- tetragonal Na2SiMoN4 [I-4]: DFT-HSE06 me* 1.66 m0
- orthorhombic KCNS [Pbcm], +3% uniaxial strain along [100], other dimensions held: SCAN (remark: doubtful) me* 0.88 m0
- orthorhombic BiCa2KO5 [Immm]: mBJ me* 0.92 m0
- monoclinic NbTaY2N4O2 [Pm]: DFT-r2SCAN (remark: doubtful) me* 1.13 m0
- cubic ZrTlAg3S4 [P-43m], +0.5% biaxial strain in the (001) plane: DFT-HSE06 (remark: doubtful) me* 0.64 m0
- C2H2BClF3N [P-1], at 1.5 GPa: r2SCAN+D3(BJ) (remark: doubtful) me* 6.40 m0
- Y4S3O4 [Amm2], at 1.5 GPa: DFT-r2SCAN me* 0.37 m0
- Sr2Ca2Sb2Se [I4/mmm], on the lattice of Sr2Ca2Sb2S: DFT-r2SCAN me* 0.28 m0
- monoclinic CaSrP4O8 [Cm]: r2SCAN+D3(BJ) me* 0.90 m0
- orthorhombic PbNa2I4 [Imma]: DFT-HSE06 me* 0.21 m0
- orthorhombic MnBa2S3 [Pnma], on the lattice of Ba2ZnS3: DFT-PBEsol me* 1.27 m0
- monoclinic tristrontium tungstate [C2/m], -1% biaxial strain in the (010) plane: DFT-r2SCAN me* 1.00 m0